First-principles data

| Formula | Space group | Theory | m_orb(Mn) for M ∥ c [Bohr magnetons] | m_L(Mn) with spins along the a direction [Bohr magnetons] |
|---|---|---|---|---|
| MnAg4Au5 | #123 | r2SCAN + SOC | 0.002 | -0.005 |